According to r2SCAN meta-GGA, GeMnRu2 in P4/mmm, no. 123 has an avg. Bader charge (Ru) of -0.53 e, an avg. Bader charge (Mn) of 0.78 e and an avg. Bader charge (Ge) of 0.28 e.

At the r²SCAN+rVV10 level, CaO8Re2 in P-3m1, no. 164 shows a V/N of 15.4 A^3/atom.

At the HSE06 hybrid DFT level, As2Li3Sm in P-3m1, no. 164 (remark: 4f levels left out) shows a computed band-gap energy of 0.52 eV.

At the r2SCAN meta-GGA level, Ca2GaSi2 in C2/m, no. 12 shows an ε″ (interband, 3 eV) of 14 and an ε″ (interband, 5 eV) of 7.6.